DFT results

r2SCAN+rVV10 run on Ag5SeTe2 in C2/c, No. 15 finished: N(EF) including spin-orbit coupling = 0.51 per eV per atom
r2SCAN run on Au5In3 in Cmmm, No. 65 finished: N(EF) including spin-orbit coupling = 0.35 per eV per atom
r2SCAN run on Hf4ZnAl in C2/m finished: N(EF) including spin-orbit coupling = 0.55 per eV per atom, atomisation energy per atom including spin-orbit effects = 5.10 eV per atom
r2SCAN run on HfFeP in P-62m finished: N(EF) including spin-orbit coupling = 0.28 per eV per atom, atomisation energy per atom including spin-orbit effects = 5.65 eV per atom
r2SCAN run on AlCuIrSc in F-43m, No. 216 finished: N(EF) including spin-orbit coupling = 0.50 per eV per atom, atomisation energy per atom including spin-orbit effects = 5.19 eV per atom
r2SCAN run on Au2MgY in Fm-3m, No. 225 finished: N(EF) including spin-orbit coupling = 0.49 per eV per atom
r2SCAN run on AuCu3Sc2 in P4mm, No. 99 finished: N(EF) including spin-orbit coupling = 0.33 per eV per atom
r2SCAN run on AuGa2Pt2 in P4/mbm, No. 127 finished: N(EF) including spin-orbit coupling = 0.21 per eV per atom
r2SCAN run on Pt6ScV in P4/mmm, No. 123 finished: N(EF) including spin-orbit coupling = 0.61 per eV per atom, atomisation energy per atom including spin-orbit effects = 5.74 eV per atom
r2SCAN run on Au10Mg3Y4 in Cmce, No. 64 finished: N(EF) including spin-orbit coupling = 0.43 per eV per atom
r2SCAN run on Ba6In2Sn in Immm, No. 71 finished: N(EF) including spin-orbit coupling = 0.75 per eV per atom
r2SCAN run on GaMg3Pt in P2_1/c, No. 14 finished: N(EF) including spin-orbit coupling = 0.32 per eV per atom
r2SCAN+U run on RbCoOs2O8 in C2/m finished: N(EF) including spin-orbit coupling = 0.36 per eV per atom
r2SCAN run on Ag2Au9Ba in R-3m, No. 166 finished: N(EF) including spin-orbit coupling = 0.28 per eV per atom
r2SCAN run on Sr4Sn5Ge2 in P2/m finished: N(EF) including spin-orbit coupling = 0.43 per eV per atom
r2SCAN run on Pd12Sn3Te in P4/mmm, No. 123 finished: N(EF) including spin-orbit coupling = 0.32 per eV per atom
r2SCAN run on HfZn5 in P-62m, No. 189 finished: N(EF) including spin-orbit coupling = 0.33 per eV per atom, atomisation energy per atom including spin-orbit effects = 2.33 eV per atom
r2SCAN run on B2MoTa in Amm2, No. 38 finished: N(EF) including spin-orbit coupling = 0.37 per eV per atom
r2SCAN run on Ni4RhW in C2/m, No. 12 finished: N(EF) including spin-orbit coupling = 0.96 per eV per atom, atomisation energy per atom including spin-orbit effects = 5.20 eV per atom
r2SCAN run on TaNbSi4 in C2/m finished: N(EF) including spin-orbit coupling = 0.27 per eV per atom, atomisation energy per atom including spin-orbit effects = 5.81 eV per atom
r2SCAN run on FeRhPt2 in I4/mmm finished: N(EF) including spin-orbit coupling = 0.62 per eV per atom, atomisation energy per atom including spin-orbit effects = 5.27 eV per atom
r2SCAN run on NiPtZr4 in I422, No. 97 finished: N(EF) including spin-orbit coupling = 1.00 per eV per atom, atomisation energy per atom including spin-orbit effects = 5.92 eV per atom
r2SCAN+rVV10 run on InNSnSr2 in P2_1/m, No. 11 finished: N(EF) including spin-orbit coupling = 0.04 per eV per atom
r2SCAN run on La2AuZn4Ge3 in P-4m2 finished: N(EF) including spin-orbit coupling = 0.19 per eV per atom